Computed values

An inhibitor layer of 1-hexyne (bound by BuCCH + OH* → C6H9* + H2O) on amorphous HfO2 surface with an OH density of 6.7 nm⁻² (lateral cell area: 1.19 nm²) was studied in HSE06-D3(BJ)//r²SCAN+rVV10 (remark: r2SCAN+rVV10 missed its lab check on layers' densities and losses; one patch of a glass that a learned potential made; the full layer is unfavourable at 200 °C and 100 Pa), where its coverage at saturation, defined by site exhaustion or by further molecules gaining over 0.7 eV less than the first equals 5.0 molecules per nm². An inhibitor layer of 1-octanethiol (bound by OctSH + NH2* → C8H17S* + NH3) on amorphous Si3N4 with 4.3 NH2 and 4.3 NH per 100 Å² of surface (lateral cell area: 1.16 nm²) was studied in HSE06-D3(BJ)//r²SCAN+rVV10 (remark: r2SCAN+rVV10 missed its lab check on layers' densities and losses; one patch of a glass that a learned potential made; the slab has a lower form; this layer may not form), where its coverage at saturation, defined by site exhaustion or by further molecules gaining over 0.6 eV less than the first equals 3.4 molecules per nm². An inhibitor layer of butylamine (bound by BuNH2 → C4H10N* + ½ H2) on bare tungsten(110) (lateral cell area: 1.48 nm²) was studied in r²SCAN+rVV10 (remark: this method missed its lab check on layers' densities and losses; this form may be reached only by further steps), where its coverage at saturation, defined by site exhaustion or by further molecules gaining over 1.1 eV less than the first equals 6.1 molecules per nm². An inhibitor layer of (diethylamino)trimethylsilane (bound by SiMe3(NEt2) → SiC7H18N* + ½ H2) on bare copper(111) (lateral cell area: 1.48 nm²) was studied in rev-vdW-DF2//r²SCAN+rVV10 (remark: r2SCAN+rVV10 missed its lab check on layers' densities and losses; the full layer is unfavourable at 200 °C and 100 Pa; this layer may not form), where its coverage at saturation, defined by site exhaustion or by further molecules gaining over 0.5 eV less than the first equals 1.3 molecules per nm². Within r²SCAN+rVV10, an inhibitor layer of aniline (bound by aniline + OH* → C6H6N* + H2O) on amorphous TiO2 surface with an OH density of 4.1 nm⁻² (lateral cell area: 1.46 nm²) (remark: this method missed its lab check on layers' densities and losses; one patch of a glass that a learned potential made; the full layer is unfavourable at 200 °C and 100 Pa) is found to have a coverage at saturation, defined by site exhaustion or by further molecules gaining over 0.5 eV less than the first of 2.7 molecules per nm². An inhibitor layer of bis(dimethylamino)dimethylsilane (bound by SiMe2(NMe2)2 + H* → SiC4H12N* + C2H7N) on amorphous Al2O3 surface with an OH density of 7.2 nm⁻² (lateral cell area: 1.11 nm²) was studied in optB88-vdW//r²SCAN+rVV10 (remark: r2SCAN+rVV10 missed its lab check on layers' densities and losses; one patch of a glass that a learned potential made; the full layer is bonded otherwise than a lone molecule; the slab has a lower form), where its coverage at saturation, defined by site exhaustion or by further molecules gaining over 0.6 eV less than the first equals 1.8 molecules per nm². An inhibitor layer of butanethiol (bound by BuSH → C4H9S* + H*, opening a bond of the surface) on dehydrated amorphous SiO2 with 1.4 free OH groups per nm² and strained, exposed Si atoms (lateral cell area: 1.45 nm²) was studied in r²SCAN+rVV10 (remark: this method missed its lab check on layers' densities and losses; one more molecule would fit; one patch of a glass that a learned potential made; sensitive to the site; the slab has a lower form), where its coverage at saturation, defined by site exhaustion or by further molecules gaining over 1.3 eV less than the first equals 0.7 molecules per nm². Within rev-vdW-DF2//r²SCAN+rVV10, an inhibitor layer of acetone (bound by acetone → C3H5O* + ½ H2) on bare molybdenum(110) (lateral cell area: 1.54 nm²) (remark: r2SCAN+rVV10 missed its lab check on layers' densities and losses) is found to have a coverage at saturation, defined by site exhaustion or by further molecules gaining over 1.8 eV less than the first of 4.6 molecules per nm². An inhibitor layer of acetylacetone (enol) (bound by Hacac + OH* → C5H7O2* + H2O) on Cu2O(100) with 5.6 bridging OH per nm² (a model of copper's native oxide) (1.43 nm² cell) was studied in optB88-vdW//r²SCAN+rVV10 (remark: r2SCAN+rVV10 missed its lab check on layers' densities and losses), where its coverage at saturation, defined by site exhaustion or by further molecules gaining over 0.5 eV less than the first equals 2.8 molecules per nm². An inhibitor layer of trimethoxy(phenyl)silane (bound by SiPh(OMe)3 → SiC8H11O2* + CH3O*) on clean TiN (100) facet (lateral cell area: 1.78 nm²) was studied in RPBE//r²SCAN+rVV10 (remark: r2SCAN+rVV10 missed its lab check on layers' densities and losses; the full layer's count is a toss-up), where its coverage at saturation, defined by site exhaustion or by further molecules gaining over 0.5 eV less than the first equals 1.7 molecules per nm². Within rev-vdW-DF2//r²SCAN+rVV10, an inhibitor layer of butylphosphonic acid (bound by BuPO3H2 → PC4H10O3* + ½ H2) on bare Ru(0001) (1.57 nm² cell) (remark: r2SCAN+rVV10 missed its lab check on layers' densities and losses) is found to have a coverage at saturation, defined by site exhaustion or by further molecules gaining over 1.7 eV less than the first of 5.7 molecules per nm². Within optB88-vdW//r²SCAN+rVV10, an inhibitor layer of butanal (bound by butanal → C4H7O* + H*) on bare TiSi2(001) in the C54 phase (lateral cell area: 1.57 nm²) (remark: r2SCAN+rVV10 missed its lab check on layers' densities and losses; the slab has a lower form) is found to have a coverage at saturation, defined by site exhaustion or by further molecules gaining over 1.4 eV less than the first of 4.5 molecules per nm². Within optB88-vdW//r²SCAN+rVV10, an inhibitor layer of aniline (bound by aniline + OH* → C6H6N* + H2O) on amorphous Ta2O5 with 4.7 OH per nm² (1.27 nm² cell) (remark: r2SCAN+rVV10 missed its lab check on layers' densities and losses; one patch of a glass that a learned potential made; the full layer is unfavourable at 200 °C and 100 Pa; the slab has a lower form) is found to have a coverage at saturation, defined by site exhaustion or by further molecules gaining over 0.5 eV less than the first of 3.9 molecules per nm².